Calculated properties

KNiCoF₆ (C2) by r2SCAN+U shifted to the HSE06 gap -> principal refractive index at 589 nm (axis inclined 13° to c) 1.49, n(589 nm) at 13° from the a axis 1.54, refractive index for 589 nm light polarised parallel to the b-axis 1.56
BaHf₄(PO₄)₆ (R3̄), evaluated at temperature T = 300 K by r²SCAN -> Λ_median of heat-carrying phonons 5.8 nm, κ-weighted median phonon relaxation time 2.4 ps
AlAsS₃ (C2/m) by HSE06+SOC -> intrinsic thermopower along the most conductive direction at 900 K -770 μV K⁻¹, thermoelectric power of the undoped crystal along its second-best conducting axis at 900 K 312 μV K⁻¹, undoped Seebeck coefficient along the third-best conducting direction at 900 K -79 μV K⁻¹
V₂Te₂O₉ (P2₁/c), Si_V defect, site multiplicity 4, Wyckoff letter e, coordinates 0.29 0.54 0.26 by r2SCAN with HSE06 band edges -> classical barrier for nonradiative electron capture in the 0 charge state 0.17 eV
tetragonal copper(I) sulfide by GW (G₀W₀@r2SCAN) -> theoretical direct band gap 1.58 eV, theoretical SOC-corrected band gap 1.41 eV, theoretical SOC-corrected minimum direct gap 1.57 eV; vs lab value: Cu2S (phase not stated): band gap 1.2 eV; Cu2S (γ): smallest direct gap 1.7 eV (film, 300 K, transmission and reflection)
La₂Ni₃PtSb₄ (P4̄m2) by r²SCAN -> electric field gradient V_zz at Pt -5.50 ×10²¹ V/m², (V_xx − V_yy)/V_zz at the Pt site 0.00
YMn6Co6 (Immm) by r2SCAN+SOC -> m_orb(Y) for M ∥ c -0.013 Bohr magnetons, m_orb(Y) for M ∥ a -0.009 Bohr magnetons
VFe₂Ir (P4/mmm) by r2SCAN+SOC -> m_orb(V) for M ∥ c -0.050 Bohr magnetons, m_orb(Fe) for M ∥ c 0.074 Bohr magnetons, m_orb(Ir) for M ∥ c 0.078 Bohr magnetons, m_orb(V) for M ∥ a -0.032 Bohr magnetons, m_orb(Fe) for M ∥ a 0.082 Bohr magnetons, m_orb(Ir) for M ∥ a 0.064 Bohr magnetons
K3Cd2SbO6 (C2/m), Ba on K's site, site 4g at 0 0.32 0, in the growth that favours it most by r2SCAN with HSE06 band edges -> ΔH_f (E_F = E_VBM + E_g/2) -0.07 eV
YCl (R-3m) by r2SCAN+rVV10 -> volume 27.5 Å³/atom
ZrNbNi₂Ge₄ (P4mm) by r2SCAN+SOC -> m_orb(Nb) for M ∥ c 0.005 Bohr magnetons
Y₂NiAuAl₆ (P4mm) by r²SCAN -> modulus of the gold nuclear quadrupole coupling e²Qq/h 11.4 MHz, highest pure quadrupole resonance frequency of gold 5.70 MHz
Fe4Zn (I4/m) by r2SCAN+SOC -> MAE per unit volume -1.30 MJ/m³, magnetic anisotropy energy (MAE) -0.12 meV per magnetic atom
Ti4MnFe3 (P4/mmm) by r²SCAN -> mean spins by Hirshfeld partitioning (Mn) 1.22 μB
amorphous ZnSnO₃, holes trapped by the film itself, site-to-site average by HSE (remark: this method missed its lab check; a learned potential made the glass; only 1 of 6 sites gave a value) -> unrelaxed charge transition level from E_VBM, +1 → +2 in the +1 geometry -0.44 eV, vertical charge transition level below the CBM, charge +1 to +2 2.96 eV
zinc telluride (P6₄22), hole-type charge carriers by r2SCAN+SOC (remark: The undoped crystal's own electrons and holes change the coefficient by 10 μV/K or more up to 10¹⁸ per cm³ at 900 K, and the second set's often at heavier doping and lower temperature too. Those values hang on the gap, and on giving electrons and holes the same relaxation time. r2SCAN usually makes a gap too narrow. HSE06 gives these bands a gap of 1.28 eV) -> thermopower at room temperature for a doping level of 1e+21 cm⁻³ 19 μV K⁻¹
BaIrP (Cmce), Mössbauer signal from 193Ir nuclei by r²SCAN -> quadrupole splitting ΔE_Q of Ir 7.31 mm/s, electric field gradient V_zz at Ir 47.4 ×10²¹ V/m², (V_xx − V_yy)/V_zz at the Ir site 0.06
MnN₂Cl₂ (C2/m) by r2SCAN+SOC -> orbital contribution to the Mn magnetic moment with spins oriented along [0.91 0 1] 0.005 Bohr magnetons, orbital contribution to the Mn magnetic moment with spins oriented along [1 0 −0.37] 0.005 Bohr magnetons
La6SnO12 (P-1) by r²SCAN -> formation enthalpy -3.16 eV/atom
InCrSe₂ (R3m) by r2SCAN+SOC -> m_orb(In) for M ∥ c 0.007 Bohr magnetons, m_orb(Cr) for M ∥ c 0.004 Bohr magnetons, m_orb(Cr) for M ∥ a -0.001 Bohr magnetons
CsUS2 (P63/mmc) by r2SCAN+rVV10 -> saturation magnetization 0.29 T, P(E_F) 100 %
tantalum trisulfide (P2₁/m) by r2SCAN+SOC (remark: The undoped crystal's own electrons and holes change the coefficient by 10 μV/K or more up to 10¹⁹ per cm³ at 300 K, up to 10²⁰ at 600 K and up to 10²⁰ at 900 K, and the second set's often at heavier doping and lower temperature too. Those values, of which some even have their sign reversed, hang on the gap, and on giving electrons and holes the same relaxation time. r2SCAN usually makes a gap too narrow. HSE06 gives these bands a gap of 0.49 eV) -> S_undoped(300 K) 11 μV K⁻¹, S_undoped(900 K) -14 μV K⁻¹
Cu2FeSe4 (Imma) by r2SCAN+SOC -> MAE per unit volume 0.054 MJ/m³, magnetic anisotropy energy (MAE) 0.046 meV per magnetic atom
La2PdAu (P21/m) by r²SCAN -> electric field gradient V_zz at Au 17.7 ×10²¹ V/m², (V_xx − V_yy)/V_zz at the Au site 0.06